First-principles data

amorphous Si2N2O with 1.7 NH2, 3.4 OH and 3.4 NH per nm², reaction N-H* + Ru(EtCp)2 → N-Ru(EtCp)* + EtCpH (Ru(EtCp)2 = bis(ethylcyclopentadienyl)ruthenium) at a full inhibitor layer of (dimethylamino)trimethylsilane (bound by SiMe3(NMe2) + H* → SiC3H9* + C2H7N; 2.5 per nm²), 1.18 nm² cell, gas at 10 Pa | transition-state theory on HSE06-D3(BJ)//r²SCAN+rVV10 (remark: not checked against measurements; a higher saddle may lie on the way; from a constrained structure, not a true saddle; its edge-sharing tetrahedra may be unusually reactive; one patch of a glass that a learned potential made; the slab has a lower form; with estimated vibrations) | Arrhenius activation energy of the reaction from the adsorbed state (250 °C) 3.58 eV | log10 of the rate constant of the reaction from the adsorbed state in s⁻¹ (250 °C) -21.7 | log10 of the reverse rate constant in s⁻¹ (250 °C) 10.4 | log10 of the reaction probability per collision (250 °C) -34.2
bare platinum(111), reaction Ru(tmm)(CO)3 → C7H5O3Ru* + H* (by C-H scission; Ru(tmm)(CO)3 = tricarbonyl(trimethylenemethane)ruthenium) at a full inhibitor layer of pyridine (bound by pyridine → C5H4N* + ½ H2; 4.2 per nm²), in-plane cell area 1.67 nm², pressure of the gas 10 Pa | transition-state theory on optB88-vdW//r²SCAN+rVV10 (remark: not checked against measurements; the inhibitors move aside, over an unknown barrier; with estimated vibrations) | Arrhenius activation energy of the reaction from the adsorbed state (250 °C) 1.96 eV | log10 of the rate constant of the reaction from the adsorbed state in s⁻¹ (250 °C) -7.1 | log10 of the reverse rate constant in s⁻¹ (250 °C) 6.4 | log10 of the reaction probability per collision (250 °C) -19.7
bare copper(111), reaction [C6H6N]* + SiH(NMe2)3 → NMe2* + [C6H6N]SiH(NMe2)2 (SiH(NMe2)3 = tris(dimethylamino)silane) at a full inhibitor layer of aniline (bound by aniline → C6H6N* + ½ H2; 5.4 per nm²), less one molecule per cell,, in-plane cell area 1.48 nm², pressure of the gas 10 Pa | transition-state theory on optB88-vdW//r²SCAN+rVV10 (remark: not checked against measurements; a lower path may exist; a surface atom is drawn up, over an unknown barrier; an inhibitor lifts off the surface, over an unknown barrier; from a constrained structure, not a true saddle; with estimated vibrations) | Arrhenius activation energy of the reaction from the adsorbed state (250 °C) 3.92 eV | log10 of the rate constant of the reaction from the adsorbed state in s⁻¹ (250 °C) -25.7 | log10 of the reaction probability per collision (250 °C) -38.0
aminated m-HfO2(001) with 3.8 bridging NH2/nm² and 3.8 bridging OH/nm², reaction Ru(tmm)(CO)3 → Ru(tmm)(CO)2* + CO (Ru(tmm)(CO)3 = tricarbonyl(trimethylenemethane)ruthenium), in-plane cell area 1.06 nm², pressure of the gas 10 Pa | transition-state theory on r²SCAN+rVV10 (remark: this method missed its lab check on sticking probabilities; a lower path may exist; a lower, reacted state exists; the slab has a lower form) | Arrhenius activation energy of the reaction from the adsorbed state (250 °C) 1.64 eV | log10 of the prefactor of the reaction from the adsorbed state in s⁻¹ (250 °C) 13.7 | log10 of the rate constant of the reaction from the adsorbed state in s⁻¹ (250 °C) -2.1 | log10 of the reverse rate constant in s⁻¹ (250 °C) 8.6 | log10 of the reaction probability per collision (250 °C) -13.9
bare ruthenium(0001), reaction Ru(tmm)(CO)3 → Ru(tmm)(CO)2* + CO* (Ru(tmm)(CO)3 = tricarbonyl(trimethylenemethane)ruthenium) at a full inhibitor layer of diethyl disulfide (bound by Et2S2 → 2 C2H5S*; 2.5 per nm²), in-plane cell area 1.57 nm², pressure of the gas 10 Pa | transition-state theory on rev-vdW-DF2//r²SCAN+rVV10 (remark: not checked against measurements; from a constrained structure, not a true saddle; the inhibitors move aside, over an unknown barrier; the top may be a constrained point on the way into the layer; with estimated vibrations) | Arrhenius activation energy of the reaction from the adsorbed state (250 °C) 1.01 eV | log10 of the rate constant of the reaction from the adsorbed state in s⁻¹ (250 °C) 2.7 | log10 of the reverse rate constant in s⁻¹ (250 °C) -1.7 | log10 of the forward rate per site in s⁻¹, ignoring the reverse reaction (250 °C) -8.4
native oxide of tungsten, modeled as amorphous WO3 with 4.1 OH per nm², reaction Ru(tmm)(CO)3 → Ru(tmm)(CO)2* + CO (Ru(tmm)(CO)3 = tricarbonyl(trimethylenemethane)ruthenium) at a full inhibitor layer of 3-hexyne (bound by hexyne + H* → C6H11*; 2.7 per nm²), in-plane cell area 1.46 nm², pressure of the gas 10 Pa | transition-state theory on r²SCAN+rVV10 (remark: not checked against measurements; from a constrained structure, not a true saddle; one patch of a glass that a learned potential made; with estimated vibrations) | Arrhenius activation energy of the reaction from the adsorbed state (250 °C) 2.16 eV | log10 of the prefactor of the reaction from the adsorbed state in s⁻¹ (250 °C) 13.0 | log10 of the rate constant of the reaction from the adsorbed state in s⁻¹ (250 °C) -7.8 | log10 of the reverse rate constant in s⁻¹ (250 °C) 10.2 | log10 of the reaction probability per collision (250 °C) -19.8
bare tungsten(110), reaction C9H13O3Si* + H2 → SiPh(OMe)3 + H* at a full inhibitor layer of trimethoxy(phenyl)silane (bound by SiPh(OMe)3 → SiC9H13O3* + ½ H2; 1.3 per nm²), in-plane cell area 1.48 nm², pressure of the gas 10 Pa | transition-state theory on r²SCAN+rVV10 (remark: this method missed its lab check on layers' densities and losses; some of the layer's molecules broke further as it was packed) | Arrhenius activation energy of the reaction from the adsorbed state (250 °C) 0.46 eV | log10 of the prefactor of the reaction from the adsorbed state in s⁻¹ (250 °C) 11.6 | log10 of the rate constant of the reaction from the adsorbed state in s⁻¹ (250 °C) 7.2 | log10 of the reverse rate constant in s⁻¹ (250 °C) -2.7 | Arrhenius activation energy of desorption of the gaseous product (250 °C) 4.11 eV | log10 of the prefactor of desorption of the gaseous product in s⁻¹ (250 °C) 22.6
a-Al2O3 (7.2 OH/nm²), reaction O-[C3H9Si]* + WF6 → O-WF5* + [C3H9Si]F at a full inhibitor layer of (dimethylamino)trimethylsilane (bound by SiMe3(NMe2) + H* → SiC3H9* + C2H7N; 2.7 per nm²), in-plane cell area 1.11 nm², pressure of the gas 10 Pa | transition-state theory on r²SCAN+rVV10 (remark: not checked against measurements; one patch of a glass that a learned potential made; the slab has a lower form; with estimated vibrations) | Arrhenius activation energy of the reaction from the adsorbed state (400 °C) 0.89 eV | log10 of the prefactor of the reaction from the adsorbed state in s⁻¹ (400 °C) 10.5 | log10 of the rate constant of the reaction from the adsorbed state in s⁻¹ (400 °C) 3.8 | log10 of the reverse rate constant in s⁻¹ (400 °C) -3.8 | log10 of the reaction probability per collision (400 °C) -9.3
Si0.5Ge0.5(100), with OH on each dimer's Si and H on its Ge, on alternate sides of the row, reaction O-H* + MoF6 → O-MoF5* + HF, 1.22 nm² cell, gas at 10 Pa | transition-state theory on optB88-vdW//r²SCAN+rVV10 (remark: r2SCAN+rVV10 missed its lab check on sticking probabilities; an electron probably moves on adsorption; one random arrangement of the alloy) | Arrhenius activation energy of the reaction from the adsorbed state (250 °C) 0.53 eV | log10 of the rate constant of the reaction from the adsorbed state in s⁻¹ (250 °C) 5.9
amorphous TiO2 with 4.1 OH per nm², carrying the product of O-H* + Mo(MeCp)(CO)2(NO) → O-Mo(CO)2(NO)* + MeCpH, reaction Mo(CO)2(NO)* + H2 → MoH(CO)2(NO)* + H* (with that H on an atom that held the fragment), in-plane cell area 1.46 nm², pressure of the gas 10 Pa | transition-state theory on optB88-vdW//r²SCAN+rVV10 (remark: not checked against measurements; one patch of a glass that a learned potential made; with estimated vibrations) | Arrhenius activation energy of the reaction from the adsorbed state (250 °C) 0.95 eV | log10 of the rate constant of the reaction from the adsorbed state in s⁻¹ (250 °C) 5.0 | log10 of the reverse rate constant in s⁻¹ (250 °C) 5.6 | log10 of the forward rate per site in s⁻¹, ignoring the reverse reaction (250 °C) -4.3
bare cobalt(0001), reaction Ru(acac)2(CO)2 → C12H13O6Ru* + H* (by C-H scission; Ru(acac)2(CO)2 = bis(acetylacetonato)dicarbonylruthenium), in-plane cell area 1.47 nm², pressure of the gas 10 Pa | transition-state theory on rev-vdW-DF2//r²SCAN+rVV10 (remark: this method missed its lab check on sticking probabilities; a higher saddle may lie on the way; an unconfirmed saddle; crowded by its periodic images; from a constrained structure, not a true saddle; the adsorbed molecule has a nearly broken bond) | Arrhenius activation energy of the reaction from the adsorbed state (250 °C) 0.20 eV | log10 of the rate constant of the reaction from the adsorbed state in s⁻¹ (250 °C) 11.0
hydroxylated w-ZnO(0001) with 5.6 bridging OH nm⁻², reaction Ru(tmm)(CO)3 → RuC7H6O3* (in which the surface's O-H bond parts; Ru(tmm)(CO)3 = tricarbonyl(trimethylenemethane)ruthenium) at a full inhibitor layer of (dimethylamino)trimethylsilane (bound by SiMe3(NMe2) + H* → SiC3H9* + C2H7N; 2.8 per nm²), in-plane cell area 1.44 nm², pressure of the gas 10 Pa | transition-state theory on rev-vdW-DF2//r²SCAN+rVV10 (remark: not checked against measurements; the polar slab has an unscreened field; with estimated vibrations) | Arrhenius activation energy of the reaction from the adsorbed state (250 °C) 1.91 eV | log10 of the rate constant of the reaction from the adsorbed state in s⁻¹ (250 °C) -5.4 | log10 of the reverse rate constant in s⁻¹ (250 °C) 11.5 | log10 of the forward rate per site in s⁻¹, ignoring the reverse reaction (250 °C) -16.7